Calculated properties

* Sr2LuAsO6 [C2/m], on the lattice of Sr2LuSbO6: MACE-MPA-0 (machine-learned potential) bulk modulus 97 GPa
* trigonal Ti₆N₆TeS₂ [No. 162]: DFT-PBEsol bulk modulus 163 GPa
* cubic AlV₇N₂ [No. 225]: PET-MAD-S 1.6 (machine-learned potential) bulk modulus 208 GPa
* Pt4Pd4Ga [I4/mmm]: DFT-r2SCAN bulk modulus 221 GPa